Simulation summary

| Crystal | Space group | Theory | Remark | Mixing enthalpy with respect to Fm3̄m PbSe and Fm3̄m PbS [meV per atom] |
|---|---|---|---|---|
| ordered PbSe₀.₂₅S₀.₇₅ | No. 221 | B3PW91 | doubtful: it includes the strain energy of another functional's geometry | 10.93 |